Computed values

Within r²SCAN with spin–orbit coupling, SrZrV2O8 (space group C2/m) is found to have a valence spin splitting of 0.00 meV, a valence spin splitting coefficient α of 0.00 eV Å, a conduction spin splitting of 0.00 meV and a conduction spin splitting coefficient α of 0.00 eV Å.
O3-NiO₂ was studied in r²SCAN with spin–orbit coupling, where its valence spin splitting equals 0.00 meV, its valence spin splitting coefficient α equals 0.00 eV Å, its conduction spin splitting equals 0.00 meV and its conduction spin splitting coefficient α equals 0.00 eV Å.
Within r²SCAN with spin–orbit coupling, La₂AlP₃ (space group C2/c, monoclinic) is found to have a valence spin splitting of 0.00 meV, a valence spin splitting coefficient α of 0.00 eV Å, a conduction spin splitting of 0.00 meV and a conduction spin splitting coefficient α of 0.00 eV Å.
Sc₂GeSe₄ (space group Fd-3m, cubic) was studied in r²SCAN with spin–orbit coupling, where its valence spin splitting equals 0.00 meV, its valence spin splitting coefficient α equals 0.00 eV Å, its conduction spin splitting equals 0.00 meV and its conduction spin splitting coefficient α equals 0.00 eV Å.
C₁₂H₄Br₄O₂ (space group P2₁/c, monoclinic) was studied in r²SCAN with spin–orbit coupling, where its valence spin splitting equals 0.00 meV, its valence spin splitting coefficient α equals 0.00 eV Å, its conduction spin splitting equals 0.00 meV and its conduction spin splitting coefficient α equals 0.00 eV Å.
Within r²SCAN with spin–orbit coupling, CsK₂InBr₆ (space group R3, rhombohedral) is found to have a valence spin splitting of 37 meV, a valence spin splitting coefficient α of 0.18 eV Å and a conduction spin splitting of 0.00 meV.
Rb₂KNaH₄ (space group Cmcm, orthorhombic) was studied in r²SCAN with spin–orbit coupling, where its valence spin splitting equals 0.00 meV, its valence spin splitting coefficient α equals 0.00 eV Å, its conduction spin splitting equals 0.00 meV and its conduction spin splitting coefficient α equals 0.00 eV Å.
Within r²SCAN with spin–orbit coupling, Li₂C₅O₅·2H₂O (space group C2/c, monoclinic) is found to have a valence spin splitting of 0.00 meV, a valence spin splitting coefficient α of 0.00 eV Å, a conduction spin splitting of 0.00 meV and a conduction spin splitting coefficient α of 0.00 eV Å.
InGeF7 (space group P21) was studied in r²SCAN with spin–orbit coupling, where its valence spin splitting equals 0.00 meV and its conduction spin splitting equals 0.00 meV.
Within r²SCAN with spin–orbit coupling, Ga₃AlN₄ (space group Cm, monoclinic) is found to have a valence spin splitting of 0.00 meV, a valence spin splitting coefficient α of 0.05 eV Å and a conduction spin splitting of 0.00 meV.
RbHgRhF₆ (space group P312, trigonal) was studied in r²SCAN with spin–orbit coupling, where its valence spin splitting equals 77 meV and its conduction spin splitting equals 0.00 meV.
TeSe₂ (space group P2₁/c, monoclinic) was studied in r²SCAN with spin–orbit coupling, where its valence spin splitting equals 0.00 meV, its valence spin splitting coefficient α equals 0.00 eV Å, its conduction spin splitting equals 0.00 meV and its conduction spin splitting coefficient α equals 0.00 eV Å.